HSE06 ΔSCF on r2SCAN+rVV10 geometries run on OH-terminated α-cristobalite SiO2(101) bearing 4.9 single Si–OH groups per square nanometer, Si atom (in C2H8NOSi; bonded to H, O and N, and to O of the surface) of the adsorbed product of the step O-SiH(NMe2)2* + H2O → O-SiH(NMe2)(OH)* + HNMe2 (earlier: SiH(NMe2)3 binds at O-H and loses NMe2 as HNMe2), adsorbate coverage of 0.61 per nm² (remark: not checked against measurements; the product may have lower forms) finished: core-level Si 2p3/2 binding-energy shift (relative to Si bonded to H and 3 N in gaseous SiH(NMe2)3) = 1.41 eV
RPBE//r2SCAN+rVV10 run on initially bare Mo(110), after adsorbing 1.2 N per nm², reaction NH3(g) → N(surface) + 3/2 H2(g), 0.84 nm² cell (remark: r2SCAN+rVV10 missed its lab check) finished: mean reaction energy (from zero up to this coverage) = -0.50 eV